According to r2SCAN+rVV10, a C atom (bonded to 3 H, and to 2 Mo of the surface) of intact adsorbed AlHMe2 on bare Mo(110) (coverage 0.89 per nm²) (remark: partly dissociated, with a bond stretched by over 18%; at best metastable, as a reacted form is lower) has a shortest C–H bond length of 1.10 angstrom, a longest C–H bond length of 1.14 angstrom, a min. C-Mo bond length (to surface) of 2.33 angstrom, a C-Mo bond length to surface (max) of 2.54 angstrom and a vertical distance above the highest heavy atom of the adsorbate-free surface of 2.1 angstrom.
According to r2SCAN+rVV10, a C atom (in C2H5Zn; bonded to 3 H and C) of the adsorbed product of the step ZnEt2 → ZnEt* + Et* on bare (100)-oriented copper surface (at a coverage of 0.99/nm²) (remark: the product may have lower forms) has a shortest C–H bond length of 1.09 angstrom, a longest C–H bond length of 1.10 angstrom, a C–C bond length of 1.53 angstrom and a vertical distance above the highest heavy atom of the adsorbate-free surface of 3.9 angstrom.